First-principles data

1. Nb(CH3O)4 adsorbed on Si-terminated NbSi2(10-12): RPBE//rev-vdW-DF2 (remark: the same calculation in rev-vdW-DF2 missed its lab check; some starts fell apart, so it may be short-lived) formation energy relative to Nb(s), CH4(g), H2O(g) and H2(g) 2.48 eV
2. bare ruthenium(0001), reaction HfCp(NMe2)3 → C11H22HfN3* + H* (by C-H scission; HfCp(NMe2)3 = (cyclopentadienyl)tris(dimethylamido)hafnium) at a full inhibitor layer of trichloro(propyl)silane (bound by Si(nPr)Cl3 → SiC3H7Cl* + 2 Cl*; 1.3 per nm²), less one molecule per cell,, 1.57 nm² cell, gas at 10 Pa: transition-state theory on rev-vdW-DF2//r2SCAN+rVV10 (remark: not checked against measurements; the inhibitors move aside, over an unknown barrier; with estimated vibrations) log10 of the net turnover frequency in s⁻¹ at 150 °C, neglecting competing reactions 4.1, log10 of the net turnover frequency in s⁻¹ at 250 °C, neglecting competing reactions 4.1, log10 of the net turnover frequency in s⁻¹ at 350 °C, neglecting competing reactions 4.0
3. CH3CHCH2(ads) → CH2CHCH2(ads) + H(ads) on the Mo(321) surface: r2SCAN+rVV10//rev-vdW-DF2 (remark: not checked against measurements) ΔE of reaction with adsorbates at infinite separation -0.90 eV
4. gas-phase reaction Cu(NMe2) → CuH + MeN=CH2: PBE0-D3(BJ) (remark: not checked against measurements) enthalpy of activation at 298 K (one step) 139.3 kJ/mol, entropy change from reactants to transition state at 298 K and 1 bar, one step 3 J/(mol K)
5. zinc-blende AlAs [F-43m], interstitial F, in the lowest form on its migration path: DFT-PBEsol (remark: not checked against measurements) relaxation volume at charge -1, Fermi level at the top of the valence band 3.7 Å^3, relaxation volume in charge state -1 with the Fermi level at the conduction band minimum 7.5 Å^3
6. a-Ta2O5 with a surface OH coverage of 4.7 per nm², bis(ethylcyclopentadienyl)ruthenium adsorbed on a full inhibitor layer of trimethoxy(propyl)silane (bound by Si(nPr)(OMe)3 + H* → SiC5H13O2* + CH4O; 1.6 per nm²), less one molecule per cell,, 1.27 nm² cell: optB88-vdW//r2SCAN+rVV10 (remark: not checked against measurements; one patch of a glass that a learned potential made; the slab has a lower form) molecular adsorption energy (negative if bound) -1.34 eV
7. hydrogen interstitial defect in amorphous In-Ga-Zn oxide of metal composition In:Ga:Zn = 10:1:1, 177-atom sample no. 4: HSE06 + transition-state theory with r2SCAN prefactors (remark: a learned potential made the glass; the activation energy is too high, to judge by measurements) Ea from an Arrhenius fit of the defect diffusivity over 100–400 °C, charge state +1 1.43 eV, log10 of the frequency factor D0 for diffusion in cm²/s, charge +1, 100–400 °C -2.2
8. amorphous SiO2 surface at a coverage of 4.1 OH per nm², N atom (in C8H25N4Sn; bonded to H, 2 C and Sn) of reacted Sn(NMe2)4 (turned into C8H25N4Sn (with H from the slab, on O)), coverage 0.69 per nm²: r2SCAN ΔSCF on r2SCAN+rVV10 geometries (remark: its lab check passed, but had no case like this; one small patch, and a learned potential made the glass; the surface is metastable, as it has a lower form; other products may be lower) N 1s XPS peak position on a binding-energy scale zeroed at the adsorbate-free surface's vacuum level and calibrated with one measured line 405.83 eV
9. isolated neutral Mn–Ba atom pair, lowest electronic state found, relative to the separate atoms: scalar-relativistic LDA (remark: not checked against measurements) interaction energy at a separation of 0.3 Å 8568.8 eV, interaction energy at a separation of 0.35 Å 5779.9 eV, interaction energy at a separation of 0.4 Å 4054.7 eV, interaction energy at a separation of 0.45 Å 2895.4 eV, interaction energy at a separation of 0.5 Å 2067.1 eV, interaction energy at a separation of 0.6 Å 1110.3 eV
10. Al-doped wurtzite Ga0.75Sc0.25N with Al on 50% of cation sites, stress-free, one quasi-random Al24Sc12Ga12N48 cell, single domain: r2SCAN+rVV10 (remark: not checked against measurements) 33 component of the piezoelectric stress tensor e 2.00 C/m², 31 component of the piezoelectric stress tensor e -0.65 C/m², 15 component of the piezoelectric stress tensor e -0.27 C/m², e31,eff of a substrate-clamped thin film -1.62 C/m²
11. gas-phase dissociation AlCl2(OiPr) → AlCl2 + OiPr: ωB97M-V//ωB97X-D3(BJ) (remark: not checked against measurements) bond dissociation energy (BDE) at 0 K 4.94 eV
12. La/Nb co-substituted Pca2₁ ZrO2 (La on 6.25% of cation sites, Nb on 6.25% of cation sites), stress-free, one quasi-random Zr28La2Nb2O64 cell: r2SCAN+rVV10 (remark: not checked against measurements) VRH bulk modulus 195 GPa, shear modulus (Voigt–Reuss–Hill average) 100 GPa
13. gas-phase dissociative ionization e⁻ + AlCl2(SMe) → AlCl2⁺ + SMe + 2 e⁻: PBE0-D3(BJ)//ωB97X-D3(BJ) (remark: not checked against measurements) thermochemical threshold Eth(0 K) 11.59 eV
14. OSG (SiCOH) with one methyl group per three Si atoms (modeled as Si30C10O55H30), reaction Si-O + NH3 → Si-NH2 + H-O of one molecule with one Si-O bond, at one 1.62 Å bond picked as typical, with the attacked Si bonded to 4 O, and the leaving O to 2 Si at an angle of 137° to the bond: r2SCAN+rVV10 (remark: not checked against measurements; the glass is a bond-switching model) initial-state energy (molecule next to the bond) referenced to the free gas and the bare glass -0.31 eV
15. Sc-doped wurtzite GaN with Sc on 33.3% of cation sites, (0001) film at +2% biaxial strain, one quasi-random Ga32Sc16N48 cell, lowest unconstrained path found for polarization reversal in 48 formula units: r2SCAN+rVV10 (remark: not checked against measurements) ferroelectric switching barrier 75.8 meV per formula unit
16. elementary step cyclo[CH2CH2CHCHCH]* → CpH* + H* over W(110): RPBE//rev-vdW-DF2 intrinsic activation energy of the surface step, from the adsorbed reactant 0.20 eV
17. cubic cobalt [Fm-3m], vanadium on a lattice site: RPBE (remark: this method missed its lab check) isotropic elastic dipole (positive for lattice expansion) 1.4 eV
18. amorphous Al2O3 surface at a coverage of 7.2 OH per nm², C atom (in C10H31N5Ta; bonded to 3 H and N; one of 10 alike) of reacted Ta(NMe2)5 (turned into C10H31N5Ta (with H from the slab, on O)), coverage 0.45 per nm²: r2SCAN ΔSCF on r2SCAN+rVV10 geometries (remark: its lab check passed, but had no case like this; one small patch, and a learned potential made the glass; the surface is metastable, as it has a lower form; other products may be lower) C 1s XPS peak position on a binding-energy scale zeroed at the adsorbate-free surface's vacuum level and calibrated with one measured line 290.64 eV
19. perovskite-phase SrTiO3 with Hf occupying 3 of the Ti sites in 8 formula units, one quasi-random cell, stress-free, space group P1, pseudocubic axes a ≤ b ≤ c, single domain at 0 K and fixed strain: DFT (LDA) (remark: the same calculation in r2SCAN+rVV10 missed its lab check; the cell is polar, so this may be a frozen ferroelectric's response; omits the quantum motion that keeps real SrTiO3 non-polar) average static permittivity ⟨εs⟩ 86.3, zero-frequency relative permittivity along a 92.5, b-axis static k value 97.7, static permittivity εc 68.9
20. F-43m SiGe host with aluminum incorporated at 3.12% of the silicon lattice positions (7.3×10²⁰ cm⁻³), ordered alloy, periodic array of neutral dopants, at the undoped r2SCAN lattice, no spin-orbit coupling: TASK on r2SCAN geometries (remark: not checked against measurements) undoped-host L-valley offset EL − Ec 0.541 eV, shift of the L-point conduction band valley relative to EC after doping 0.023 eV
21. baddeleyite (zirconia), carbon–vacancy complex (C_{O}–V_{O}), charge -1, spin 1/2, on the O site with 4 Zr at a mean 2.21 Å and the O site with 3 Zr at a mean 2.09 Å, about C1 symmetry, nucleus: C with 4 Zr at 2.10 to 2.19 Å, part of the defect, 4.38 Å from the atom with the most spin: r2SCAN on HSE06 geometries net unpaired spin inside the atomic Voronoi polyhedron 0.047 electrons
22. fluorinated wurtzite ZnO(0001) (5.6 bridging F/nm²) after substitution of 0.9 O/nm² by 2 F each, 1.08 nm² cell: rev-vdW-DF2//r2SCAN+rVV10 (remark: a rebuilt layer, which a real surface needn't reach; the polar slab has an unscreened field) shift of the vacuum level from the unmodified surface, relative to the potential deep in the slab 0.17 eV
23. pristine NiAl (110) facet, O atom (bonded to 2 Al and Ni of the surface) of reacted N2O (split into N2 (on Ni) and O (on Al and Ni)), coverage 1.08 per nm²: r2SCAN+rVV10 (remark: other products may be lower) O(adsorbate)-Al(surface) bond distance 1.80 Å, O(adsorbate)-Ni(surface) bond distance 1.98 Å, height along the surface normal, measured from the adsorbate-free slab's topmost heavy atom 1.0 Å
24. isolated slab of 6 cation layers cleaved from bulk rutile TiO2 (P42/mnm) along the (100) plane, at -2% biaxial strain, bare: HSE06 on r2SCAN+rVV10 geometries (remark: not checked against measurements; the k-mesh can miss a band edge) ionisation energy I (mean of top and bottom faces) 8.82 eV, electron affinity referenced to the mean vacuum level of the two surfaces 4.99 eV, computed band gap (counting any surface states) 3.84 eV
25. gas-phase dissociation WOCl4(PMe3)⁺ (in loosely held pieces) → WCl4(PMe3) + O⁺: ωB97M-V//ωB97X-D3(BJ) (remark: not checked against measurements) fragmentation energy at 0 K 10.60 eV
26. Au(111) at a terrace loading of 0.9 Br/nm², etch step *Au + *Br → AuBr(g) (the Au is an adatom, and takes Br from the terrace), 1.16 nm² cell: r2SCAN+rVV10 (remark: the saddle may be that of another motion) r(Au-Br) at the TS, bond formed 3.90 Å, Au-Br distance at the transition state, a bond that the reaction breaks, shorter of two 2.69 Å, Au-Br interatomic distance at the saddle point, longer of two bonds the reaction breaks 2.72 Å, lower limit of the imaginary vibrational frequency at the transition state 17 cm⁻¹
27. amorphous indium gallium zinc oxide with an atomic ratio of In:Ga:Zn = 5:1:6, O atom (bonded to 2 In and 2 Zn; 3.77 Å from the defect) at interstitial H (charge -1; as a hydroxyl; nearest metals Zn at 2.3 Å, Zn at 2.3 Å, Zn at 2.5 Å, In at 2.6 Å and Ga at 2.7 Å): DFT (r2SCAN) (remark: not checked against measurements; a learned potential made the glass; it may ionize in a larger cell; metals trap two of the electrons, and in HSE06 such forms are almost never as stable as charge +1; includes a lasting rearrangement of the glass; without the cell's charged background, about 0.2 eV higher per unit of positive charge; with the core hole its sign may differ) initial-state ΔBE(O 1s) vs. the O mean in the defect-free film -0.01 eV, initial-state oxygen 1s core-electron binding energy minus that of the same atom without the defect 0.08 eV
28. monoclinic hafnium oxide [P21/c], tungsten substituting for hafnium (W_{Hf}), charge +2, no free-carrier scattering, averaged over directions: PBEsol (partly with r2SCAN force constants) + T-matrix and Boltzmann transport (remark: the same calculation in r2SCAN missed its lab check on dopants that give free carriers; the defect's scattering is probably a little low; the change in the bonds probably reaches beyond the atoms calculated; the host's anharmonic force constants fit less well than usual) defect concentration nd that lowers κL by 10% at 300 K 1.4e+20 cm^-3
29. amorphous InGaZnO4, O atom (bonded to 1 In and 3 Zn at 1.93 to 2.16 Å), defect-free, quenched sample 5: r2SCAN with semicore states (remark: such values missed their lab check; a learned potential made the glass) oxygen-17 quadrupolar coupling C_Q 1.62 MHz
30. cubic SrPd3O4 [Pm-3n], r2SCAN structure: PBEsol + Boltzmann transport with a constant mean free path (remark: not checked against measurements; it has a gap, or nearly one, in some functional, so may be no metal) orbital MR (B ⊥ I, Bλ = 100 T nm, three-axis average) 3.6 %, orbital MR (B ⊥ I, Bλ = 1000 T nm, three-axis average) 140 %, longitudinal orbital magnetoresistance Δρ/ρ at Bℓ = 100 T nm, averaged over three axes 1.4 %, longitudinal orbital magnetoresistance Δρ/ρ at Bℓ = 1000 T nm, averaged over three axes 23 %
31. N on O's site in amorphous In-Ga-Zn oxide (In:Ga:Zn = 3:2:1), at an O site originally bonded to Ga at 1.88 Å, Zn at 1.98 Å, In at 2.36 Å, In at 2.58 Å: DD-PBE0 (remark: a learned potential made the glass; not checked against measurements, and a related check on crystals missed; a single hole may be bound too weakly; one site in one model) effective electron–electron correlation energy U -0.20 eV
32. silicon [Fd-3m], ordered Sn-for-Si substitution (1 per 32 Si sites), neutral Si31Sn cell of symmetry I-43m, in shear on (111) along [11-2], other stresses relaxed: HSE06 on r2SCAN geometries (remark: not checked against measurements; a rough estimate, from a coarse k-mesh; earlier instabilities weren't tested) ideal shear strength τ_max (estimated at the strain where the r2SCAN stress peaks) 9.08 GPa